DFT results

r2SCAN+rVV10 gives the reaction Sn-O + NH3 → Sn-NH2 + H-O of one molecule with one Sn-O bond in vitreous ZnSnO₃ (at one 2.06 Å bond picked as typical, with the attacked Sn bonded to 6 O, and the leaving O to 2 Zn and 2 Sn at angles of 91°, 98° and 104° to the bond, in the product) (remark: a learned potential made the glass; other bonds change too; the attacked bond doesn't fully break) a separation between the Sn under attack and the departing O of 2.39 Å, a distance between the attacked Sn and the N of the molecule of 2.11 Å, a N(molecule)–H(transferred) distance of 2.92 Å and an O···H distance (leaving atom to transferred atom) of 1.00 Å.